Computed values

r²SCAN gives FKO6Te3 (10-11) in R-3 (outermost layer O, subsurface Te2O2F) a mean in-plane tensile surface stress of -0.2 N/m.
r²SCAN with HSE06 band edges predicts that a Ga(Al) center in AlIrMgTi in F-43m (in the growth limit that most favours this defect) has a formation energy (charge 0, Fermi level at VBM) of 0.03 eV.